Calculated properties

compound & space group & system & theory & remark & result \\
\hline
Re$_{2}$Se$_{3}$Te & #31 & - & TPSS & - & density of states within about 0.4 eV of the Fermi energy 0.742 states/eV per atom \\
CeYIr6B4 & P6/mmm & - & r2SCAN & - & density of states within about 0.4 eV of the Fermi energy 0.434 states/eV per atom; spin polarisation of the electronic states near the Fermi level 28.13 %; largest atomic spin magnetic moment 0.557 μB \\
Cd$_{3}$Mn$_{3}$O$_{8}$ & #12 & - & PBEsol & doubtful & density of states within about 0.4 eV of the Fermi energy 0.268 states/eV per atom; spin polarisation of the electronic states near the Fermi level -16.72 % \\
Te2SO9 & Cmmm & at 4 GPa & PBE & - & density of states within about 0.4 eV of the Fermi energy 0.230 states/eV per atom \\
MoTiSe$_{2}$Te$_{2}$ & #6 & at 1 GPa & PBE & - & density of states within about 0.4 eV of the Fermi energy 0.631 states/eV per atom \\
ZrTiGeSi$_{3}$ & #21 & - & r²SCAN+rVV10 & - & density of states within about 0.4 eV of the Fermi energy 0.320 states/eV per atom \\
Mo$_{2}$WN$_{3}$ & #164 & +2% axial strain along [0001] at fixed cross-section & PBEsol & - & density of states within about 0.4 eV of the Fermi energy 0.485 states/eV per atom; strain energy 9.371 meV atom⁻¹; σ (uniaxial, tension positive) 15.02 GPa \\
LaSi$_{2}$ & #213 & using the SrSi$_{2}$ cell parameters & PBEsol & - & density of states within about 0.4 eV of the Fermi energy 0.733 states/eV per atom; second-order elastic constant C$_{11}$ -62.27 GPa; second-order elastic constant C$_{12}$ 129.9 GPa; second-order elastic constant C$_{44}$ 17.72 GPa \\